According to binary-encounter-Bethe (BEB) theory on G0W0 levels//ωB97X-D3(BJ), gaseous Zr(SMe)4 (name: tetrakis(methanethiolato)zirconium) (remark: not checked against measurements) has an electron-impact total ionization cross section (TICS) at 70 eV of 34.3 Å², an electron-impact total ionization cross section (TICS) at 100 eV of 32.3 Å², an electron-impact total ionization cross section (TICS) at 200 eV of 24.5 Å², an electron-impact total ionization cross section (TICS) at 500 eV of 13.8 Å² and an electron-impact total ionization cross section (TICS) at 1000 eV of 8.26 Å². At the HSE level, the N_O–Cu_i complex in α-Al2O3 [No. 167] (charge -1, spin 1/2, about C1 symmetry) (remark: this charge is never the stable one) shows a total spin-up minus spin-down population of the Al atoms of 0.30 electrons, a total spin-up minus spin-down population of the Cu atoms of 0.24 electrons, a total spin-up minus spin-down population of the N atoms of 0.01 electrons and a total spin-up minus spin-down population of the O atoms of 0.46 electrons. According to rev-vdW-DF2//r2SCAN+rVV10, the reaction Sn* + 4 F* + 2 HI(g) → Sn vacancy + SnF2I2(g) + 2 HF(g) at a top Sn atom (originally bonded to 6 F) on SnF4(001) (1.65 nm² cell) (remark: r2SCAN+rVV10 missed its lab check on which materials etch) has a ΔE_rxn per atom removed (overall reaction) of 1.87 eV. At the r²SCAN level, the O_N–F_i complex in wurtzite GaN (charge 0, Cs symmetry, atom: the defect's O, with 3 Ga and 1 F as neighbours) shows a largest eigenvalue of the on-site force-constant matrix (all other atoms held fixed) of 26.1 eV/Å², a middle eigenvalue of the on-site force-constant matrix with all other atoms held fixed of 11.0 eV/Å² and an on-site force constant along the softest direction (all other atoms fixed) of 5.45 eV/Å². According to HSE, interstitial Pd (Pd_i) diffusion in Si2N2O [No. 36] (path: the lowest for long-range travel along one line, charge +1) (remark: a rival form or path lies close; the supercell may bias an open shell's anisotropy; not checked against measurements) has a strain derivative of the migration barrier for biaxial strain in the (001) plane (tensile positive) of -72 meV/% and a change in migration barrier per unit tensile strain, uniaxial stress along [100] of 1 meV/%. At the r2SCAN+rVV10 level, the reaction Ge2H5* + H* → GeH2* + GeH4(g) (elimination from an adsorbed fragment; the group's GeH3 leaves with the other site's H, and its Ge atom bonds to that site) at two bonded surface atoms (Si-Ge2H5 and Si-H) on otherwise H-covered Si(110) (1.25 nm² cell) (remark: not checked against measurements) shows a ΔE_rxn (to separated products) of 1.87 eV, a reaction energy excluding product desorption of 1.71 eV and a gaseous product desorption energy of 0.16 eV. At the harmonic transition-state theory on RPBE//rev-vdW-DF2 level, the reaction SiH3N(CH3)2* → SiH2N(CH3)2* + H* on Si-terminated tetragonal MoSi2(112) precovered with 14.5 F per nm² (1.24 nm² cell) (remark: the surface itself rearranges; the layer has a lower arrangement that the search missed; the barrier may be too high, as the path starts above the reactants' lowest state; the layer rearranges into a higher form than its reference, and a lower one may exist; may include a further rebuilding of the surface; may be too fast, as any rise to the separated fragments isn't counted; the reactant is unbound in this method, so this means little) shows a decadic logarithm of the forward rate coefficient in s⁻¹ at 200 °C of -2.5, a decadic logarithm of the forward rate coefficient in s⁻¹ at 300 °C of 0.3 and a decadic logarithm of the forward rate coefficient in s⁻¹ at 400 °C of 2.3. At the r²SCAN level, N diffusion in the fcc Ir matrix, away from grain boundaries (remark: this method missed its lab check) shows an E_mig (interstitial N) of 2.26 eV. According to r2SCAN+rVV10, a near-interface Si-O bond (regular, non-defective) in SiO2 on polar-face Al0.25Ga0.75N (1.4 Å into the amorphous SiO2 from interface 2, the N face, (000-1), of Al0.25Ga0.75N against SiO2, total charge 0, reaction: Si-O + H2 → Si-H + H-O) (remark: one path at one site in one model; the bonds that change differ from those named; not checked against measurements) has an energy of the transition state with respect to the neutral site plus free H2 of 2.85 eV. According to r2SCAN+rVV10, Si(OEt)4 adsorbed on amorphous HfO2 with 6.7 F per nm² (coverage 0.84 per nm², intact) (remark: not checked against measurements; one small patch, and a learned potential made the glass; the surface is metastable, as it has a lower form) has a binding energy to the surface (negative if bound) of -2.42 eV. According to r²SCAN, an O atom (bonded to 3 In and 1 Ga; 3.64 Å from the defect) at interstitial H (charge -1; as a hydroxyl; nearest metals In at 2.5 Å, In at 2.7 Å, In at 2.7 Å, In at 2.7 Å and In at 2.8 Å) in a-In-Ga-O (cation ratio In:Ga = 2:1) (remark: such values missed their lab check; a learned potential made the glass; metals trap two of the electrons, and in HSE06 such forms are almost never as stable as charge +1; includes a lasting rearrangement of the glass; the sign means little, as η is near 1) has a C_Q(¹⁷O) of -2.85 MHz and a η (EFG) of 0.93. According to r2SCAN+rVV10, the reaction AlMe2(OiPr) → AlMe(OiPr)* + Me* (dissociative adsorption) on TiO2(101) (anatase), bare (1.16 nm² cell) (remark: not checked against measurements) has a binding energy of the reactant to the surface (negative if bound) of -2.70 eV, an energy of reaction from isolated reactants to product of -2.93 eV and an E_product − E_separated reactants at the lowest-energy site found of -3.09 eV. According to r2SCAN on HSE06 geometries, Ca on Ga's site next to a vacancy of O in beta-Ga2O3 [C2/m] (charge +2, spin 1/2, on the Ga site with 4 O at a mean 1.84 Å and the O site with 3 Ga at a mean 1.91 Å, about C1 symmetry, nucleus: Ga with 4 O at 1.83 to 1.86 Å, 3.36 Å from the atom with the most spin) (remark: the isotropic part lacks core polarization; in a test radical the isotropic part was over 25% off the all-electron value) has an isotropic hf interaction constant a of ⁶⁹Ga of -21.0 MHz and a dipolar hyperfine coupling T(⁶⁹Ga) (A∥ = A_iso + 2T) of 0.65 MHz. At the ωB97M-V/SMD//B3LYP-D4 level, the second transition state in the aqueous oxidation of the Si-Si bond of SiF-Si at a corner of a ten-atom cage cut from silicon and capped with H, as on a (111) face (a cluster model of silicon) by H2O2 with HF (3 further explicit waters, etchant at 1 mol/L, its parts already together, multistep oxidation; at this point: Si-O forms, Si-Si breaks, O-O breaks and H transfer) shows a Wiberg bond index of the Si–Si bond to the leaving group of 0.69, an IAO partial charge of the central Si of 0.78 e and an IAO atomic charge on the departing Si atom of 0.12 e. According to r2SCAN with semicore states, an O atom (bonded to 1 In and 3 Ga at 1.87 to 2.60 Å) in a-In-Ga-O (cation ratio In:Ga = 1:5) (defect-free, quenched sample 6) (remark: such values missed their lab check; a learned potential made the glass) has a C_Q(¹⁷O) of 5.33 MHz. At the r2SCAN with semicore states level, a Ga atom (bonded to 4 O at 1.84 to 1.93 Å) in amorphous In-Ga oxide (In:Ga = 1:2) (defect-free, quenched sample 8) (remark: such values missed their lab check; a learned potential made the glass) shows a C_Q(⁷¹Ga) of 23.2 MHz. According to RPBE//rev-vdW-DF2, the dissociation of adsorbed SiCl2 into adsorbed SiCl and Cl on the N-covered, Si-terminated Mo3Si(110) surface (14.8 N nm⁻²) (1.35 nm² cell) (remark: the layer has a lower arrangement that the search missed; the surface itself rearranges; may include a further rebuilding of the surface) has a transition-state energy relative to that on the clean surface, both referenced to the gas phase of 0.57 eV. According to r2SCAN on HSE06 geometries, Cd_Si in 4H-SiC [No. 186] (4H polytype, charge 0, spin 1, on the hexagonal site of Si, about Cs symmetry, nucleus: Si with 4 C at 1.83 to 1.90 Å, 1.83 Å from the atom with the most spin, mean of 2 alike) (remark: the isotropic part lacks core polarization) has a Si-29 contact hyperfine constant of 10.8 MHz and an axial component b of the ²⁹Si hyperfine tensor (A∥ = a + 2b) of 0.20 MHz. At the PBEsol (partly with r2SCAN force constants) + T-matrix level, C_O in monoclinic ZrO2 [No. 14] (threefold O site, charge -2) (remark: not checked against measurements; the defect's scattering is probably a little low; a charged defect's resonance can depend on the cell's size; the host's anharmonic force constants fit less well than usual) shows a lowest phonon scattering resonance frequency (sharp or broad) from phase-shift analysis of 9.5 THz. At the rev-vdW-DF2//r2SCAN+rVV10 level, NH2 adsorbed on AlN(10-10), with one F on each top Al and one H on each top N (coverage 1.08 per nm², intact) (remark: not checked against measurements) shows a binding energy to the surface (negative if bound) of -0.53 eV. According to r²SCAN, cadmium impurity atoms dissolved in Ti5Si3 [No. 193] (rich limits set by the pure elements or spontaneous vacancies, ignoring other compounds) (remark: not checked against measurements; this route is in doubt) has a Ti-rich equilibrium activation enthalpy of interstitial diffusion, with its most stable site as the zero of energy of 2.89 eV and a Si-rich equilibrium activation enthalpy of interstitial diffusion, with its most stable site as the zero of energy of 3.01 eV. According to HSE, the Ge_Si–N_O complex in quartz (SiO2) [No. 154] (in its lowest form at each charge) (remark: not checked against measurements) has a variation in defect formation energy with Fermi level at the top of the valence band, charge state -1, isotropic volume change of -1.5% of 21 meV, a variation in defect formation energy with Fermi level at the top of the valence band, charge state -1, isotropic volume change of +1.5% of -21 meV, a formation energy at -2% (001) biaxial strain relative to the unstrained crystal, charge state -1, Fermi level at the valence band maximum of 60 meV, a formation energy at +2% (001) biaxial strain relative to the unstrained crystal, charge state -1, Fermi level at the valence band maximum of -63 meV, an E_form(ε = -1%) − E_form(ε = 0), uniaxial σ ∥ [100], q = -1, EF = EV, lowest-energy orientation of 8 meV and an E_form(ε = +1%) − E_form(ε = 0), uniaxial σ ∥ [100], q = -1, EF = EV, lowest-energy orientation of -34 meV. According to r2SCAN with HSE06 band edges, Pt_i in Al7GaN8 [No. 8] (an ordered alloy) (remark: a lower state may be missing; spin-orbit coupling matters here, and is left out; less sure for a partly filled d or f shell; an unsure finite-size correction; the host's gap may be too narrow) has a transition level ε(+4/+3) measured from the VBM of 0.62 eV and a transition level ε(+4/+3) measured down from the CBM of 4.61 eV. According to LAK + Landauer transport, the Al-doped Σ5 (310)[001] symmetric tilt grain boundary in bcc W (substituting for W, 3.15 solute atoms per nm²) (remark: the same calculation in r2SCAN missed its lab check on pure metals' clean boundaries; may not be converged) has a solute-induced increase in specific grain boundary resistance of 0.49 fΩ m², an AR of 1.78 fΩ m², an average reflection probability R of 57.6 % and a ballistic Landauer conductance per unit area of 0.3247 ×10¹⁵ S/m².